CaMnZnF₆ [No. 149] by r2SCAN → volume per atom 13.5 Å³/atom
C₅Cl₃MnO₅Sn [No. 14], ε_biax = +2% in the (001) plane, all other strains zero by HSE06 (remark: doubtful) → harmonic mean of the directional hole effective masses 6.565 m_e
NbSn3SSe7 [P3m1] by HSE06+D3(BJ) → volume per atom 23.1 Å³/atom
Al₅N₃As₂ [No. 160] by r2SCAN (remark: doubtful: it includes the strain energy of another functional's geometry) → formation energy -0.80 eV per atom
Na₂TaVS₄ [No. 174] by HSE06 → theoretical density 5.002 g/cm³, mean nearest-neighbour (NN) spacing 2.506 Å, unit-cell parameter a 5.758 Å, unit cell dimension c 14.09 Å
Rb2KNaCu2Sb2 [Pm] by r2SCAN → volume per atom 32.7 Å³/atom
BaBi₂S₄ [No. 63], in the SrBi₂S₄ lattice by PBEsol → median of the energy distribution of optical transitions 3.415 eV
C3S8 [P-1], at 2 GPa by GLLB-SC → calculated minimum direct energy gap 2.395 eV
CuZnAs [No. 186], ε_biax = -4.5% in the (112̄0) plane, all other strains zero by r2SCAN → mean nearest-neighbour (NN) spacing 2.339 Å, min. As–1NN distance 2.332 Å, maximum distance from As to its first-shell neighbors 2.621 Å
MgAu₂Ga [No. 225], biaxial ε∥ = +2.4%, (001) plane by r2SCAN (remark: doubtful) → average Fermi velocity 11.43 10⁵ m/s
Sc4FeZn [P4/mmm] by MACE-MPA-0 (machine-learned potential) → compression modulus 56 GPa
MnCo₂Al₄ [No. 166] by PET-OMat-S (machine-learned potential) → compression modulus 139 GPa
Ni₂B₃ [No. 194] by PBEsol → volume per atom 8.2 Å³/atom
CsRb₂RhO₄ [No. 119], -2% [001] uniaxial strain by HSE06 → mean strain normal to the load axis 0.340 %
AgGaSe₂ [No. 84] by PBEsol → harmonic mean of the directional hole effective masses 0.656 m_e, median of the energy distribution of optical transitions 5.159 eV
Mo₂VReS₈ [No. 44], biaxial ε∥ = +2.4%, (010) plane by HSE06 → calculated minimum direct energy gap 1.435 eV